Simulation summary

compound  space group  case  functional  remark  result
β-Si3N4(0001) with 6.0 OH and 6.0 NH per nm²  -  reaction O-H* + Ru(acac)2(CO)2 → O-Ru(acac)(CO)2* + Hacac (Ru(acac)2(CO)2 = bis(acetylacetonato)dicarbonylruthenium), 1.50 nm² cell  optB88-vdW//r²SCAN+rVV10  not checked against measurements; the slab has a lower form  reaction energy (from the separated reactants to the adsorbed products) -0.37 eV; reaction energy (from the separated reactants to the separated products) 0.68 eV; reaction energy (from the separated reactants to the separated products, with the surface annealed) 0.41 eV; desorption energy of the gaseous product 1.05 eV
low-density non-crystalline InGaZnO4 (mass density 4.75 g/cm³)  -  O atom (of a hydroxyl; neighbours Zn at 2.07 Å (which has 5 O), In at 2.09 Å (4 O); H at 0.968 Å; 0.97 Å from the defect) at an O vacancy holding two H (charge +2; as one H on metal and a hydroxyl; the missing O was bonded to 2 In, 1 Ga and 1 Zn; nearest metals Zn at 2.0 Å, Ga at 2.1 Å, In at 2.6 Å, In at 2.7 Å and Ga at 3.3 Å)  r²SCAN  not checked against measurements; a learned potential made the glass; without the cell's charged background, about 0.2 eV higher per unit of positive charge; with the core hole its sign may differ  initial-state O 1s binding-energy shift (relative to its element's mean in the defect-free film) 1.00 eV; initial-state O 1s binding-energy shift (relative to the same atom without the defect) 1.58 eV
amorphous phase of Al2O3  -  one Ar atom, saddle point at one simulation cell's bottleneck, ring of 5 Al + 5 O, centred 1.9 Å from the closest atom of the pristine glass, closest contact Ar···Al 2.46 Å  r²SCAN+rVV10  a learned potential made the glass; bonds of the glass change  harmonic wavenumber of the guest with the glass held still (highest mode) 310 cm-1; harmonic wavenumber of the guest with the glass held still (2nd highest mode) 260 cm-1
O-site N dopant in amorphous InGaZnO (In/Ga/Zn = 3/1/1)  -  O site, original bond lengths 1.87 Å (Ga) and 2.18, 2.25, 2.30 Å (In)  HSE  a learned potential made the glass; not checked against measurements, and a related check on crystals missed; the RPA puts such levels lower in energy; one site in one model  transition level below conduction band (+1/-1) 0.96 eV
Ga(acac)3 on clean Cu(111)  -  molecular adsorption, coverage 0.67 nm⁻²  vdW-DF2  the same calculation in r2SCAN+rVV10 missed its lab check  adsorption energy (negative if bound) -0.62 eV
gas-phase reaction MgCp(OH) → MgCp + OH  -  -  CCSD(T)//PBE0-D3(BJ)  not checked against measurements  bond dissociation enthalpy at 298 K 455.6 kJ/mol
bare RuAl(110)  -  surface Ru atom (bonded to 6 Al and 4 Ru, and to Cl of the adsorbate; 0.1 Å above the adsorbate-free surface's top heavy atom; one of 2 alike) beside intact adsorbed SiMeCl3, coverage 1.00 per nm²  PBEsol ΔSCF on r²SCAN+rVV10 geometries  its lab check passed, but had no case like this; at best metastable, as a reacted form is lower  core-level Ru 3d5/2 binding-energy shift (relative to the substrate's own line) 0.01 eV
Y + Sb system (two neutral atoms in free space)  -  lowest electronic state found, unrestricted calculation  scalar-relativistic MP2  less sure, as one determinant describes the pair poorly; unlike r2SCAN's  net number of unpaired spins (1.6 Å apart) 0.00
HfSiO4  I4_1/amd, #141  nitrogen-on-oxygen substitution, charge +3, spin 1, about C1 symmetry, nucleus: Si with 4 O at 1.58 to 1.77 Å, 2.4 Å from the atom with the most spin  HSE  this charge is never the stable one; a lower, rearranged state exists; the isotropic part lacks core polarization  isotropic ²⁹Si hyperfine coupling a -20.7 MHz; axial ²⁹Si hyperfine coupling b (A∥ = a + 2b) -2.33 MHz
adsorbed N2 on alpha-quartz SiO2(0001), 9.7 geminal SiOH/nm²  -  molecular adsorption, coverage 0.70 nm⁻²  r²SCAN+rVV10  -  deformation energy of the surface 0.00 eV; deformation energy of the adsorbate 0.00 eV; interaction energy of the deformed adsorbate and surface -0.15 eV; nonlocal dispersion term of the adsorption energy -0.08 eV; zero-point energy change on adsorption 0.01 eV; highest harmonic wavenumber of the adsorbate 2427 cm-1
wurtzite AlN carrying Mg on the cation sublattice at 8.33% site occupancy and O on the anion sublattice at 8.33% site occupancy  -  0 GPa, Al44Mg4N44O4 quasirandom supercell, single configuration, one polar domain  GGA-PBEsol  not checked against measurements  elastic constant C11 352 GPa; elastic constant C12 132 GPa; elastic constant C13 107 GPa; elastic constant C33 319 GPa; elastic constant C44 104 GPa
F⁻ + SiF⁺ ion-pair channel of gas-phase SiF2 under electron impact  -  -  B2GP-PLYP-D3(BJ)//ωB97X-D3(BJ)  not checked against measurements  thermochemical threshold energy at 0 K 10.53 eV